First-principles data

| Compound | Symmetry | System | Method | Remark | Result |
|---|---|---|---|---|---|
| elemental silicon | - | Os interstitial defect (Os_{i}), charge 0, spin 1, about Td symmetry, nucleus: Si with 4 Si at 2.36 Å, 6.08 Å from the atom with the most spin, mean of 24 alike | PBEsol on HSE06 geometries | - | net spin on the atom (in its Voronoi cell) 0.006 electrons |
| monoclinic hafnium(IV) oxide | No. 14 | Hf-site vacancy (V_{Hf}), charge -1, spin 1/2, about C1 symmetry, nucleus: Hf with 7 O at 2.04 to 2.36 Å, 3.3 Å from the atom with the most spin | hybrid DFT (HSE06) | the state is in doubt | net spin on the atom (in its Voronoi cell) -0.001 electrons; net d spin on the atom (in its PAW sphere) -0.001 electrons |
| β-trisilicon tetranitride | No. 176 | Mg replacing Si (Mg_{Si}), charge 0, spin 1, about Cs symmetry, nucleus: Mg with 4 N at 1.91 to 2.02 Å, part of the defect, 1.98 Å from the atom with the most spin | r2SCAN on HSE06 geometries | - | net spin on the atom (in its Voronoi cell) -0.004 electrons |
| gallium monophosphide | - | vacancy–vacancy defect pair (V_{Ga}–V_{P}), charge -3, spin 1/2, about Cs symmetry, nucleus: P with 4 Ga at 2.36 to 2.37 Å, 6.03 Å from the atom with the most spin, mean of 2 alike | DD-PBE0 on HSE06 geometries | - | net spin on the atom (in its Voronoi cell) 0.017 electrons |
| 4H-carborundum | No. 186 | Zn replacing Si (Zn_{Si}), 4H polytype, charge 0, spin 1, on the hexagonal site of Si, about Cs symmetry, nucleus: Si with 4 C at 1.87 to 1.90 Å, 1.87 Å from the atom with the most spin | DD-PBE0 on HSE06 geometries | - | net spin on the atom (in its Voronoi cell) 0.009 electrons |
| zinc-blende Si0.5Ge0.5 | - | vacancy–vacancy defect pair (V_{Ge}–V_{Si}), an ordered alloy, charge -1, spin 1/2, about C1 symmetry, nucleus: Ge with 4 Si at 2.41 to 2.60 Å, 5.32 Å from the atom with the most spin | PBEsol on HSE06 geometries | the ground state is unsure; sensitive to the k-mesh | net spin on the atom (in its Voronoi cell) 0.034 electrons |
| alpha-quartz silicon(IV) oxide | No. 154 | Pt interstitial defect (Pt_{i}), charge +1, spin 1/2, about C2 symmetry, nucleus: Pt with 2 O at 2.05 Å, part of the defect and with the most spin | hybrid DFT (HSE06) | - | net spin on the atom (in its Voronoi cell) 0.785 electrons; net s spin on the atom (in its PAW sphere) 0.079 electrons; net p spin on the atom (in its PAW sphere) 0.002 electrons; net d spin on the atom (in its PAW sphere) 0.611 electrons |
| gallium monoarsenide | - | As-site vacancy (V_{As}), charge +2, spin 1/2, about C3v symmetry, nucleus: Ga with 3 As at 2.41 to 2.42 Å, with the most spin, mean of 3 alike | hybrid DFT (HSE06) | this charge is never the stable one | net spin on the atom (in its Voronoi cell) 0.194 electrons; net s spin on the atom (in its PAW sphere) 0.008 electrons; net p spin on the atom (in its PAW sphere) 0.078 electrons; net d spin on the atom (in its PAW sphere) 0.001 electrons |